Calculated properties

transition-state theory on optB88-vdW//r²SCAN+rVV10 gives the reaction [C2H5S2]* + Ru(tmm)(CO)3 → [C2H5S2]Ru(tmm)(CO)2* + CO (Ru(tmm)(CO)3 = tricarbonyl(trimethylenemethane)ruthenium) at a full inhibitor layer of 1,2-ethanedithiol (bound by ethanedithiol → C2H5S2* + ½ H2; 3.4 per nm²) on bare TiN(100) (1.78 nm² cell, gas at 10 Pa) (remark: not checked against measurements; an unconfirmed saddle; its electronic state is in doubt; the reference layer relaxed to a lower form; with estimated vibrations) a Arrhenius activation energy of the reaction from the adsorbed state (250 °C) of 1.45 eV, a log10 of the rate constant of the reaction from the adsorbed state in s⁻¹ (250 °C) of -2.7, a log10 of the reverse rate constant in s⁻¹ (250 °C) of 7.0 and a log10 of the reaction probability per collision (250 °C) of -15.7.